First-principles data

compound; symmetry; system; functional; remark; result
a-In–Ga–Zn–O with cation ratio In:Ga:Zn = 2:1:1; -; "In atom (bonded to 5 O; 2.23 Å from the defect) at an O vacancy (charge +2; the missing O was bonded to 3 In and 1 Zn; nearest metals Zn at 2.1 Å, In at 2.2 Å, In at 2.8 Å, In at 2.9 Å and Ga at 3.1 Å)"; r2SCAN meta-GGA; "not checked against measurements; a learned potential made the glass; includes a lasting rearrangement of the glass; without the cell's charged background, about 0.2 eV higher per unit of positive charge; with the core hole its sign may differ"; "initial-state In 1s binding-energy shift (relative to its element's mean in the defect-free film) 0.04 eV; initial-state In 1s binding-energy shift (relative to the same atom without the defect) 0.14 eV"
glassy InGaZnO4; -; "O atom (bonded to 2 In and 1 Zn; 3.86 Å from the defect) at an O vacancy holding one H (charge -1; as H on metal; the missing O was bonded to 2 Ga and 1 Zn; nearest metals Zn at 1.6 Å, Ga at 1.8 Å, Ga at 1.9 Å, Zn at 3.2 Å and In at 3.3 Å)"; LAK on r2SCAN geometries; "such values missed their lab check; a learned potential made the glass; it may ionize in a larger cell; metals trap two of the electrons, and in HSE06 such forms are almost never as stable as charge +1"; quadrupole coupling C_Q of ¹⁷O 3.69 MHz
β-Si3N4; P63/m; Mg on Si's site, charge 0, spin 1, about Cs symmetry, nucleus: Si with 4 N at 1.72 to 1.74 Å, 1.74 Å from the atom with the most spin; PBEsol on HSE06 geometries; -; net spin on the atom (in its Voronoi cell) 0.002 electrons
substitutional Mn at a lattice site 4.0 Å below the stepped Mo(321) surface; -; -; rev-vdW-DF2; "this method missed its lab check on pure metals; its moment differs between functionals, so its structure may too"; substitution energy (Mn taken from a free Mn atom, Mo returned to solid Mo) -3.39 eV
Ge vacancy near the interface of SiO2 on relaxed Si0.75Ge0.25(001); -; 7.9 Å into the Si0.75Ge0.25 from interface 1, at a site bonded to 1 Ge + 3 Si; HISS; "one site in one model; one charge is only metastable; the same calculation in HSE06 missed its lab check"; transition level above valence band of Si0.75Ge0.25 (+2/+1) -0.22 eV
hexagonal La2O3; -; Pb_La; HSE06 hybrid DFT; "spin-orbit coupling matters here, and is left out; r2SCAN misplaces the host's 4f levels; the host's gap may be too narrow; this method missed its lab check"; "transition level above valence band (+1/-1) 1.77 eV; transition level below conduction band (+1/-1) 3.51 eV"
dissociative (e,2e) reaction of gas-phase S2F2 leading to neutral SSF and the F⁺ ion; -; parent molecule: disulfur difluoride; B2GP-PLYP-D3(BJ)//ωB97X-D3(BJ); not checked against measurements; thermochemical threshold energy at 0 K 20.40 eV
zircon-type HfSiO4; -; interstitial In diffusion, path: the lowest for long-range travel along one line, charge +3; HSE06 hybrid DFT; "a rival form or path lies close; not checked against measurements"; "lowest principal value of the saddle's elastic dipole less the ground state's orientation average (positive if it expands the crystal) -21.9 eV; middle principal value of the saddle's elastic dipole less the ground state's orientation average (positive if it expands the crystal) 4.9 eV; highest principal value of the saddle's elastic dipole less the ground state's orientation average (positive if it expands the crystal) 6.9 eV"
reaction Mo((CH3)3CN)2(N(CH3)2)* → Mo((CH3)3CN)2* + N(CH3)2* on Si-terminated tetragonal MoSi2(112); -; -; RPBE//rev-vdW-DF2; the barrier may be too low, as DFT didn't follow the whole path; activation barrier from the adsorbed reactant 0.24 eV
interstitial C at the Σ3 (111)[1-10] symmetric tilt grain boundary in CsCl-type NiAl; -; one solute atom per 0.57 nm²; DFT (PBEsol); not checked against measurements; segregation energy from an interstitial site in bulk NiAl (negative if bound) (most stable site) -1.21 eV
gaseous WO2Br2; -; name: dibromodioxotungsten; binary-encounter-Bethe (BEB) theory on Hartree-Fock orbitals with an ωB97M-V threshold; "not checked against measurements; Hartree-Fock's electronic state may differ from DFT's"; "total electron-impact ionization cross section at 12 eV 0.0612 Å²; total electron-impact ionization cross section at 15 eV 1.10 Å²; total electron-impact ionization cross section at 20 eV 4.08 Å²; total electron-impact ionization cross section at 30 eV 8.28 Å²; total electron-impact ionization cross section at 50 eV 11.8 Å²; total electron-impact ionization cross section at 70 eV 12.7 Å²"
dissociative (e,2e) ionization of gas-phase Si(SH)3 to SH⁺ and neutral Si(SH)2; -; -; CCSD(T)//ωB97X-D3(BJ); not checked against measurements; thermochemical threshold energy at 0 K 12.22 eV
SiH2(NMe2)2 adsorbed on α-cristobalite SiO2(101) with 2.4 OSiMe3 and 2.4 OH per nm²; -; coverage 0.61 per nm², intact; rev-vdW-DF2//r2SCAN+rVV10; "not checked against measurements; distant slab atoms move, so it may depend on the cell's size; one of several forms of this termination"; adsorption energy (negative if bound) -0.59 eV
Lu3Ru2Ge3; No. 63; r2SCAN structure, axes a < b < c; r2SCAN + Boltzmann transport with a constant mean free path; not checked against measurements; "transverse orbital magnetoresistance Δρ/ρ (averaged over three axes, with field times mean free path at 100 T nm) 1.6 %; transverse orbital magnetoresistance Δρ/ρ (averaged over three axes, with field times mean free path at 1000 T nm) 38 %; longitudinal orbital magnetoresistance Δρ/ρ (averaged over three axes, with field times mean free path at 100 T nm) 0.58 %; longitudinal orbital magnetoresistance Δρ/ρ (averaged over three axes, with field times mean free path at 1000 T nm) 10 %"
wurtzite AlN with 16.7% Zn and 16.7% Hf on the cation sublattice; -; (0001) film at +1% biaxial strain, one quasi-random Al32Zn8Hf8N48 cell, single domain; DFT (PBEsol); not checked against measurements; "elastic constant C11 292 GPa; elastic constant C12 132 GPa; elastic constant C13 120 GPa; elastic constant C33 220 GPa; elastic constant C44 92 GPa"
saddle point for the gas-phase SiH2I2 + HI → SiHI3 + H2 protonolysis reaction; -; singlet path; ωB97X-D3(BJ); -; "Si-H distance (breaking bond) 1.68 Å; Si-H Mayer bond order (breaking bond) 0.41; H-I distance (breaking bond) 2.08 Å; H-I Mayer bond order (breaking bond) 0.26; Si-I distance (forming bond) 2.83 Å; Si-I Mayer bond order (forming bond) 0.66"